Simulation summary

With rev-vdW-DF2, we obtain for CH3NH on the Si-terminated C49-TiSi2(021) surface (a < c < b) a Bader charge on the adsorbate (net) of -0.72 e, a Δφ on adsorption at 1.36 nm² per adsorbate of -0.42 eV and a highest harmonic vibrational frequency of the adsorbate of 3283 cm^-1.